First-principles data

Q: What does PET-MAD (a learned potential) give for the C-doped Ru (101̄3) grain boundary (dopant at interstitial position 2, large-volume Ru site vacant)?
A: The segregation energy per defect is -0.0494 eV, the boundary energy is 2.17 J/m² and the excess volume is 0.797 Å.

Q: What does PET-MAD (a learned potential) give for a (101̄3) grain boundary in Ru with interstitial S at site 1 and substitutional S at the tight site (2-fold supercell)?
A: The segregation energy per defect is -0.559 eV and the excess volume is 0.619 Å.

Q: What does PET-MAD (a learned potential) give for a (10-13) grain boundary in Ru with S for its roomy atom and O for its tight atom, in a 2-fold cell?
A: The segregation energy per defect is 0.0210 eV and the excess volume is 0.778 Å.

Q: What does PET-MAD (a learned potential) give for a Σ = 3 (111) boundary in iridium with P_Ir at the site of large free volume?
A: The segregation energy per defect is -0.522 eV, the boundary energy is -1.24 J/m² and the excess volume is 1.60 Å.

Task: estimate the PET-MAD (a learned potential) result for a Σ17(530) Cu grain boundary co-doped with C (interstitial, site 3) and S (substitutional, tight site).
Answer: segregation energy per defect -0.698 eV, boundary energy 0.306 J/m² and excess volume 0.734 Å

Task: estimate the PET-MAD (a learned potential) result for a Σ5(310) grain boundary in tungsten with boron atoms occupying interstices 1 and 3.
Answer: segregation energy per defect -2.47 eV and excess volume 0.776 Å

Q: What does DFT-r2SCAN give for a Σ5 twist (100) grain boundary in Cu with S in hole 1 and S for its tight atom?
A: The segregation energy per defect is -0.488 eV, the boundary energy is 0.337 J/m² and the excess volume is 1.07 Å.

Task: estimate the DFT-r2SCAN result for a (10-11) grain boundary in Ru with O for its tight atom.
Answer: segregation energy per defect -1.46 eV, boundary energy -1.20 J/m², excess volume 0.660 Å and specific resistance 0.5426 fΩ m²

Q: What does PET-MAD (a learned potential) give for a Σ3 twist (110) grain boundary in W with S for its roomy atom?
A: The segregation energy per defect is -1.38 eV and the excess volume is 0.692 Å.

Task: estimate the DFT-r2SCAN result for a Σ5(210) grain boundary in Ir with S in hole 1.
Answer: segregation energy per defect -1.68 eV, boundary energy -0.00791 J/m², excess volume 0.963 Å and specific resistance 0.8518 fΩ m²

Q: What does r2SCAN (our DFT code, relaxing) give for a (10-15) grain boundary in Ru with C in hole 2 and C for its roomy atom and S for its tight atom?
A: The segregation energy per defect is -1.06 eV, the excess volume is 0.987 Å and the specific resistance is 0.8884 fΩ m².

Task: estimate the r2SCAN (our DFT code, on a learned potential's structure, mesh ang: 32) result for a (10-14) grain boundary in Ru, second form, with O in hole 2 and C in hole 3 and C for its tight atom.
Answer: segregation energy per defect -1.24 eV and boundary energy -0.199 J/m²

Task: estimate the DFT-r2SCAN result for a (101̄3) ruthenium grain boundary (form 2) with both the spacious and the compressed lattice site vacant.
Answer: segregation energy per defect -0.878 eV, boundary energy 3.88 J/m² and excess volume 1.05 Å

Task: estimate the PET-MAD (a learned potential) result for a Σ17(334) grain boundary in Mo with S in hole 1 and S in hole 3.
Answer: segregation energy per defect -2.04 eV and excess volume 0.918 Å

Q: What does LDA (Quantum ESPRESSO, on a learned potential's structure) give for the second variant of the Σ13(320) molybdenum grain boundary with one carbon atom occupying interstitial position 1 and another occupying interstitial position 2?
A: The segregation energy per defect is -2.37 eV and the boundary energy is -0.0359 J/m².

Q: What does PET-MAD (a learned potential) give for the Cu Σ11(113) grain boundary with C at interstitial sites 1 and 3 (3-fold supercell)?
A: The segregation energy per defect is -0.527 eV, the boundary energy is -0.188 J/m² and the excess volume is 0.522 Å.

Q: What does PET-MAD (a learned potential) give for a Σ5(310) tungsten grain boundary with nitrogen occupying interstitial position 3?
A: The segregation energy per defect is -2.57 eV and the excess volume is 0.564 Å.

Q: What does PET-MAD (a learned potential) give for a Σ5(310) copper grain boundary with boron occupying interstitial position 1?
A: The segregation energy per defect is -1.40 eV, the boundary energy is -0.167 J/m² and the excess volume is 0.473 Å.

Task: estimate the PET-MAD (a learned potential) result for a Σ9(114) grain boundary in W with C in hole 3.
Answer: segregation energy per defect -2.48 eV and excess volume 0.434 Å

Task: estimate the r2SCAN (our DFT code, relaxing) result for a 2-fold supercell of the Σ13(510) CSL boundary in Mo decorated interstitially with S in void 1 and O in void 2.
Answer: segregation energy per defect -2.81 eV, excess volume 0.549 Å and specific resistance 0.9827 fΩ m²

Q: What does PET-OMATPES (a learned potential) give for a Σ17(530) Co GB (variant 2) with S_i in void 1 plus B_i in void 2?
A: The segregation energy per defect is -2.31 eV, the boundary energy is -0.569 J/m² and the excess volume is 0.530 Å.

Q: What does PET-OMATPES (a learned potential) give for a Σ5(210) Co GB with N_Co at the tight site in a cell enlarged by a factor of 4?
A: The segregation energy per defect is 0.103 eV, the boundary energy is 1.53 J/m² and the excess volume is 0.339 Å.

Task: estimate the DFT-r2SCAN result for the Cu Σ5(100) twist GB containing a vacancy at the expanded site.
Answer: segregation energy per defect -0.747 eV, boundary energy 1.04 J/m² and excess volume 0.428 Å

Task: estimate the PET-MAD (a learned potential) result for a Σ17(223) grain boundary in Cu with Si in hole 1 and Si in hole 2 and its tight atom taken out.
Answer: segregation energy per defect -0.377 eV, boundary energy 0.747 J/m² and excess volume 1.02 Å